crystal	space group	system	functional	remark	top optical phonon [cm-1]
Ag10InSn	C2/m	-3% biaxial strain in the (001) plane	r2SCAN meta-GGA	without LO-TO splitting	163
monoclinic ordered Cd$_{0.25}$Hg$_{0.25}$Zn$_{0.5}$Se	Cm	-1% strain applied along the [100] axis	HSE06 hybrid DFT	without LO-TO splitting	205
Hg4SSeTe2	P3m1	on the lattice of Cd4SSeTe2	PET-OMAD-S (machine-learned potential)	without LO-TO splitting	253
tetragonal ordered Cd$_{0.5}$Mg$_{0.5}$Te	P4/mmm	-	WC	without LO-TO splitting	171
cubic ZrRuTe	F-43m	+1.6% strain applied along the [111] axis	PET-OMat-S (machine-learned potential)	without LO-TO splitting	203
trigonal ordered Cs$_{1.5}$Rb$_{0.5}$NaAs	P3m1	in the unit cell of Cs$_3$RbNa$_2$P$_2$	DFT (PBEsol)	without LO-TO splitting	172
orthorhombic Pt$_5$Pd	Cmmm	-	HSE06 hybrid DFT	without LO-TO splitting	205
rhombohedral ordered Mg$_{0.4}$Hg$_{0.6}$Se$_{0.2}$Te$_{0.8}$	R3m	in the unit cell of Mg$_2$Hg$_3$STe$_4$	MACE-MPA-0 (machine-learned potential)	without LO-TO splitting	250